Computed values

vacant N site near the boundary between Al₂SiO₅ and GaN(0001), 1.5 Å into the GaN from interface 1, the Ga face, (0001), of GaN against Al2SiO5, at a site bonded to 4 Ga by HISS (remark: one site in one model; the defect moves or rebonds away from this site; the same calculation in HSE06 missed its lab check) => Fermi level position above the GaN VBM where the stable charge state changes between +1 and -1 3.61 eV
single aluminum vacancy near the interface of fully strained Al₀.₅Ga₀.₅N on (0001)-oriented GaN, 1.0 Å into the Al0.5Ga0.5N from interface 2, the N face, (000-1), of GaN against Al0.5Ga0.5N, at a site bonded to 4 N by r²SCAN (remark: one site in one model; one charge is only metastable; a broken-symmetry spin state; the same calculation in HSE06 missed its lab check) => Fermi level position above the GaN VBM where the stable charge state changes between +1 and 0 -0.05 eV
gallium vacancy in the vicinity of the interface between a pseudomorphic Al₀.₂₅Ga₀.₇₅N layer and GaN(0001), 3.6 Å into the GaN from interface 1, the Ga face, (0001), of GaN against Al0.25Ga0.75N, at a site bonded to 4 N by r²SCAN (remark: one site in one model; one charge is only metastable; the defect moves or rebonds away from this site; a broken-symmetry spin state; the same calculation in HSE06 missed its lab check) => Fermi level position above the GaN VBM where the stable charge state changes between +2 and +1 -0.05 eV
N vacancy near the interface of a Si₃N₄ layer on the polar faces of GaN, 2.2 Å into the amorphous Si3N4 from interface 2, the N face, (000-1), of GaN against Si3N4, at a site bonded to 3 Si by HISS (remark: one site in one model; a metastable level in HSE06; its rebonding leaves an atom further out short of a bond; not converged with the cell's size; the same calculation in HSE06 missed its lab check) => Fermi level position above the GaN VBM where the stable charge state changes between +2 and +1 1.49 eV
V_O–2H complex near the interface of SiO₂ on the polar GaN faces, 1.4 Å into the amorphous SiO2 from interface 2, the N face, (000-1), of GaN against SiO2 by r²SCAN (remark: one site in one model; a metastable level in HSE06; the same calculation in HSE06 missed its lab check) => Fermi level position above the GaN VBM where the stable charge state changes between +1 and 0 1.29 eV
vacant O site near the boundary between Al₂O₃ and GaN(0001), 1.1 Å into the amorphous Al2O3 from interface 2, the N face, (000-1), of GaN against Al2O3 by HISS (remark: one site in one model; one charge is only metastable; the glass itself may hold the carrier; the defect moves or rebonds away from this site; the same calculation in HSE06 missed its lab check) => Fermi level position above the GaN VBM where the stable charge state changes between 0 and -1 4.26 eV, Fermi level position above the GaN VBM where the stable charge state changes between -1 and -2 4.61 eV
Ga vacancy near the interface between HfO₂ and GaN(0001), 4.2 Å into the GaN from interface 2, the N face, (000-1), of GaN against HfO2, at a site bonded to 4 N by HISS (remark: one site in one model; the defect moves or rebonds away from this site; includes a wider rearrangement of the stack; not converged with the cell's size; the same calculation in HSE06 missed its lab check) => Fermi level position above the GaN VBM where the stable charge state changes between +4 and +3 0.99 eV